Computed values

[r²SCAN] CoNiY2 (space group I4_1md): theoretical density = 5.93 g/cm³, energy above the lowest-energy combination of other phases = 40 meV atom⁻¹, E_coh per atom = 4.60 eV per atom, density of states at the Fermi level = 0.71 per eV per atom
[r2SCAN+U] Ba3MnAsF5 (space group P63mc): B_0 = 57 GPa
[r²SCAN] NbSiZr(112) surface (space group Pnma): WF = 3.94 eV
[r²SCAN] MnN2Nd (space group Pmmn) (remark: 4f moments left out): maximum on-site magnetic moment = 2.90 Bohr magnetons, magnetization = 0.00 T, energy change from FM to the most stable non-FM ordering = -245 meV per magnetic atom
[r²SCAN] MgMnVO3 (space group P3m1): theoretical density = 4.95 g/cm³, energy above the lowest-energy combination of other phases = 87 meV atom⁻¹, E_coh per atom = 5.37 eV per atom
[r2SCAN+U] NiO5Sr4 (space group Pmmn): theoretical density = 5.13 g/cm³, energy above the lowest-energy combination of other phases = 49 meV atom⁻¹
[r2SCAN+DMFT at 600 K with a fixed double counting, paramagnetic] TiFeRhSn (space group F-43m), double counting: fixed, bands: r2scan, kelvin: 600: DMFT spectral gap in the paramagnetic state = 0.0 eV, largest long-lived local moment of the paramagnet along a single axis from dynamical mean-field theory = 1.22 Bohr magnetons, maximum DMFT instantaneous local moment √⟨m_z²⟩ = 1.96 Bohr magnetons
[r2SCAN+U] Cu3Na3O4 (space group C2/m): E_form = -1.14 eV per atom